Calculated properties

Hf2S3Te, As_Te in a sheet, 1 of 6 replaced by GAM (remark: doubtful: it includes the strain energy of another functional's geometry) → ΔE_sub 0.92 eV
L12 Ni3Sn [Pm-3m], Pb_Sn, 1 of 8 replaced by BEEF-vdW → ΔE_sub 1.32 eV
Al4Ga3InN8 [P3m1], Ge_Al (site 4 of 4), 1 of 12 replaced by MS0 (remark: doubtful: it includes the strain energy of another functional's geometry) → ΔE_sub 3.80 eV
Ge3Ir4La2Ni [P-4m2], Au_Ir (site 1 of 3), 1 of 12 replaced by r2SCAN+SOC (remark: doubtful: it includes the strain energy of another functional's geometry) → ΔE_sub 1.03 eV
MgYAg6 [C2/m], Lu substituting for Y, 1 in 4 by rev-vdW-DF2 (remark: doubtful: it includes the strain energy of another functional's geometry) → ΔE_sub 0.11 eV
Ta15W [Pm-3m], Zr_Ta (site 1 of 4), 1 of 30 replaced by OFR2 (remark: doubtful: it includes the strain energy of another functional's geometry) → ΔE_sub 0.44 eV
Mo3S2Se6W [P-6m2], Te_S, 1 of 6 replaced by rev-vdW-DF2 → ΔE_sub 1.12 eV
tetragonal lead titanium oxide, Hf_Pb, 1 of 8 replaced by GGA-PBEsol → ΔE_sub -2.58 eV
Sr3Rh2Zn [R-3c], Ba substituting for Sr, 1 in 12 by AM05 (remark: doubtful: it includes the strain energy of another functional's geometry) → ΔE_sub 0.05 eV
Sc2ZrS3 [P63/mmc], Hf substituting for Zr, 1 in 6 by r2SCAN+SOC (remark: doubtful: it includes the strain energy of another functional's geometry) → ΔE_sub 0.55 eV
Ba2O3Zn [C2/c], Cs_Ba (site 1 of 2), 1 of 8 replaced by r²SCAN → ΔE_sub 4.24 eV
AsFO [P21/c], Ge_As, 1 of 8 replaced by LDA (remark: doubtful: it includes the strain energy of another functional's geometry) → ΔE_sub 0.85 eV
CdSn5Te6 [C2/m], Bi_Sn (site 1 of 3), 1 of 15 replaced by r²SCAN (remark: doubtful) → ΔE_sub 0.37 eV
scheelite strontium tungsten oxide [I41/a], Te_W, 1 of 10 replaced by GGA-PBEsol (remark: doubtful: two programs disagree under PBEsol) → ΔE_sub 5.48 eV
Hg2ZnSTe2 [I-4m2], Se substituting for S, 1 in 5 by r²SCAN → ΔE_sub -0.11 eV
Cu2ZnSnS4 [I-42m], Mo substituting for Zn, 1 in 5 by r2SCAN+rVV10 → ΔE_sub 2.38 eV